DFT results

We ran LDA on r2SCAN+rVV10 geometries on a freestanding anatase (I41/amd) TiO2 (101) slab with 6 cation layers (2×1 cell, bare, doped with 1 Ce for Ti per 39 Å² cell, dopants in the second cation layer) (remark: the same calculation in r2SCAN+rVV10 missed its lab check) and found that its ΔE_seg(Ce) relative to the middle of the film, < 0 if favorable is -0.090 eV per Ce.